| Formula | Space group | Case | Theory | Remark | Result | measured |
|---|---|---|---|---|---|---|
| Sr2SnGeO6 | C2/m | - | MACE-MPA-0 (machine-learned potential) | without LO-TO splitting | highest Γ-point phonon frequency 723 1/cm | - |
| LaCa3Te4 | Cmmm, #65 | - | r²SCAN | - | V/N 32.9 Å3/atom | - |
| TaCr3Cu2S8 | R-3m, #166 | - | r2SCAN+rVV10 | not the ground state | V/N 17.4 Å3/atom | - |
| Ni7Pd | P-6m2, #187 | - | HISS | - | DOS within ~0.2 eV of E_F 0.254 states/eV per atom; spin polarisation near the Fermi level -25.70 %; maximum spin magnetic moment on a single atom 0.943 μB | - |
| Al7Ti | Fm-3m, #225 | - | EAM (force field) | - | bulk elastic modulus 102 GPa | - |
| Pb2PdNiO8 | Imm2, #44 | - | PET-MAD-S 1.6 (machine-learned potential) | - | lowest Γ-point phonon frequency excluding acoustic modes (imaginary reported as negative) -50.57 1/cm | - |
| Sb4TeSe3I4 | P3m1, #156 | - | rVV10 | without LO-TO splitting | highest Γ-point phonon frequency 181 1/cm | - |
| FeZrC2 | P4/nmm, #129 | - | rVV10 | - | V/N 10.5 Å3/atom | - |
| Rh2SrO6 | P-31m, #162 | - | PBEsol+DMFT | - | largest paramagnetic-state d-shell local moment at long times 0.291 μB; max. d-shell μ_inst 1.503 μB; quasi-particle mass in units of the bare band mass 1.217 | - |
| RbCN | Pmmn, #59 | - | MACE-MPA-0 (machine-learned potential) | - | formation energy -0.29 eV/atom | RbCN (Fm-3m): formation enthalpy -117 kJ/mol (298.15 K) |
| Ni2Ru2CoRh | Cm, #8 | at 16 GPa | LDA | - | calculated band-gap energy 0.00 eV | - |
| SnSi5N8 | Pm, #6 | +4.5% shear strain between [010] and [001] | PBEsol | - | average electron effective mass 0.51 mₑ | - |